HSE06 ΔSCF on r2SCAN+rVV10 geometries run on α-cristobalite SiO₂ (101) with silanol number αOH = 4.9 nm⁻² (single silanols), C atom (in C8H19MoN2; bonded to N and 3 C; one of 2 alike) of the adsorbed product of the step O-Mo(NtBu)2(NMe2)* → O-MoH(NtBu)2* + MeN=CH2 (earlier: Mo(NtBu)2(NMe2)2 binds at O-H and loses NMe2 as HNMe2), areal coverage of 0.61 per square nanometer (remark: its lab check passed, but had no case like this; the product may have lower forms) finished: C 1s XPS peak position on a binding-energy scale zeroed at the adsorbate-free surface's vacuum level and calibrated with one measured line = 291.27 eV
r2SCAN+SOC + Boltzmann transport with a constant relaxation time run on hexagonal B₃Ru₂ (P6₃/mmc, hexagonal), r2SCAN-optimized geometry (remark: the same calculation in r2SCAN missed its lab check on Hall coefficients for a constant mean free path; a component's sign depends on the scattering that is assumed) finished: ordinary RH (B ∥ a, B → 0, 295 K) = 3.50 ×10⁻¹⁰ m³/C, low-field ordinary Hall coefficient RH at 295 K for B ∥ c = 0.646 ×10⁻¹⁰ m³/C, directional mean of the ordinary Hall coefficient for ωcτ ≪ 1 at 295 K (RH < 0 for electrons) = 2.55 ×10⁻¹⁰ m³/C
ωB97X-D3(BJ) run on the gas-phase oxidative addition RhCl(PF3)2 + HCl → RhHCl2(PF3)2 finished: Hirshfeld charge of Rh in the first reactant = 0.13 e, second reactant's reacting Cl–H bond length = 1.28 Å, Mayer bond order of the second reactant's reacting chlorine–hydrogen bond = 0.99, Cl Hirshfeld charge (reactant 2) = -0.13 e
DFT-r2SCAN run on tetragonal BaSi₂Zn₂ (I4/mmm, tetragonal), r2SCAN-optimized geometry finished: vF (Fermi-surface average) = 8.78 ×10⁵ m/s